Within PBEsol, the Σ3 (112) symmetric tilt grain boundary about the [1-10] axis in CsCl-type NiAl, with an interstitial F (segregant areal density 1.24 nm^-2) (remark: not checked against measurements) is found to have a segregation energy at the most favorable site relative to the corresponding bulk NiAl site, negative if segregating of -0.80 eV.